[r2SCAN+rVV10 with HSE06 band edges] Cu₂MgSiTe₄ (I-42m), Mg on the Si site (Mg_Si), growth conditions giving the lowest defect formation energy: E_f(q = 0, EF = E_VBM) = 1.94 eV, E_f(q = -1, EF = E_VBM) = 2.06 eV, E_f(q = -2, EF = E_VBM) = 2.49 eV
[r2SCAN] MnGaSn (I4/mmm), (110) surface, ending in half a plane of Mn over GaSn: surface relaxation Δz of the outer Mn atoms (relative to the slab center, outward positive) = -0.21 Å
[r2SCAN+rVV10 with HSE06 band edges] Al₂As₃In (Cc), Al vacancy defect (Vac_Al), 4a (0.0, 0.25, 0.5) (remark: further charges may be stable): FWHM at room temperature of the luminescence from electron capture by a centre of charge -2 = 0.20 eV
[r2SCAN] HNb (110) surface (Cccm), outermost layer half a plane of NbH₂, subsurface Nb: scalar surface stress ½ Tr f (positive if tensile) = 2.1 N/m
[r2SCAN+rVV10] C₂₀H₁₂CuN₂O₄ (P2₁/c): bulk interlayer spacing = 5.47 Å, minimum interlayer atom–atom distance = 2.10 Å
[r2SCAN] AgSnY (0001) surface (P6₃mc), outermost layer half a plane of Y, subsurface Ag and, on the other side, outermost layer half a plane of Y, subsurface Sn: averaged surface energy E_surf = 1.34 J m⁻², average of the principal surface stresses (mean of both faces, tension positive) = -0.1 N/m
[r2SCAN] Cr₃Sc₂Si₄ (001) surface (P4₁2₁2), outermost layer Sc, subsurface Si: work function Φ = 3.81 eV
[r2SCAN+rVV10 with HSE06 band edges] rhombohedral GeTe, Te on the Ge site (Te_Ge), growth conditions giving the lowest defect formation energy (remark: further charges may be stable): ΔHf (EF = E_VBM + Eg/2) = 1.12 eV
[r2SCAN] AgO₅PSn (100) surface (C2/c), outermost layer O, subsurface O and AgSnOP, from the bulk band edges: ionization energy = 6.28 eV
[r2SCAN with HSE06 band edges] ordered K₁.₂₅Na₀.₇₅MoO₄ (P1), substitutional Mg on the Na site (Mg_Na), under growth conditions most conducive to the defect, on the 1a site at (0.7, 0.36, 0.08) (remark: further charges may be stable): ΔHf (EF = E_VBM + Eg/2) = -0.57 eV
[r2SCAN+rVV10] V1.5Mn0.5O5 (Pmmn), random alloy: site-averaged size of the atomic-sphere spin moment on manganese = 1.48 μ_B
[r2SCAN+U] NbWO5 (C2/c), neutral Nb vacancy, Nb-rich (remark: Another defect let the crystal relax to a form that is 6 meV per atom lower, so the crystal is unstable at 0 K): E_form = 5.35 eV
[HSE06] ordered Hf₀.₅Zr₀.₅O₂ (Pc), defect pair of substitutional Ga on the Hf site and substitutional Si on the Hf site (Ga_Hf–Si_Hf), atomically ordered alloy (remark: the host may rearrange around Ga_Hf–Si_Hf(+2); another spin is within 0.1 eV): net spin moment at charge +2 = 3 μ_B
[r2SCAN] EuGe₂Ni₂ (I4/mmm): computed band gap Eg = 0.00 eV
[HSE06] AlPd₂SbTi₂ (I-42d), H at an interstitial site (Hᵢ): charge-state transition level (0/+) referenced to the VBM = 0.75 eV, charge-state transition level (0/+) under the CBM = 0.11 eV, charge-state transition level (-/0) referenced to the VBM = 0.85 eV, charge-state transition level (-/0) under the CBM = 0.02 eV
[PBE0] HfO₄Si (I4₁/amd), defect pair of substitutional Al on the Si site and Si on the Hf site (Al_Si–Si_Hf) (remark: Al_Si–Si_Hf(+1) can rearrange into a lower defect; Al_Si–Si_Hf can rearrange into a lower defect; the host may rearrange around Al_Si–Si_Hf(+1); the host may rearrange around Al_Si–Si_Hf(+2)): charge-state transition level (+/2+) referenced to the VBM = 0.60 eV
[r2SCAN] Co₂NZr₈ (201) surface (C2/m), outermost layer 2 Zr, subsurface Zr: specific surface energy = 1.56 J m⁻²
[r2SCAN with HSE06 band edges] ordered MgSn₀.₅Si₀.₅P₂ (I-4), substitutional Al on the Mg site (Al_Mg), under growth conditions most conducive to the defect, on the 2a site at (0, 0, 0) (remark: further charges may be stable): ΔHf (EF = E_VBM + Eg/2) = 0.21 eV
[HSE06] diamond (C), substitutional Li (Li_C): FWHM at room temperature of the luminescence from electron capture by a centre of charge 0 = 0.40 eV
[r2SCAN+rVV10 with HSE06 band edges] ordered CdTe₀.₂₅Se₀.₇₅ (P-43m), substitutional Li on the Cd site (Li_Cd) (remark: further charges may be stable): number of unpaired electrons in the 0 charge state = 1, number of unpaired electrons in the -1 charge state = 0.00
[r2SCAN] In₅Ti₂ (100) surface (P4/mbm), outermost layer half a plane of In, subsurface In and Ti: site-projected magnetic moment of the outermost Ti atoms = 1.04 μ_B
[r2SCAN] Si₃Y (110) surface (I4/mmm), outermost layer half a plane of YSi₂, subsurface Si: surface relaxation Δz of the outer Y atoms (relative to the slab center, outward positive) = -0.28 Å
[HSE06] TiGe2O6 (C2/c), interstitial Ti: charge-state transition level (3+/4+) referenced to the VBM = 1.78 eV, charge-state transition level (3+/4+) under the CBM = 3.34 eV, charge-state transition level (2+/3+) referenced to the VBM = 3.88 eV, charge-state transition level (2+/3+) under the CBM = 1.25 eV
[HSE06] Al₂Ca₃N₄ (101) surface (C2/c), outermost layer Al, subsurface N, from the bulk band edges: ionization energy = 3.54 eV